Q: What does HSEsol give for hexagonal BaOTeZn (P6_3mc, no. 186)?
A: The mean atomic volume is 25.1 Å³ per atom.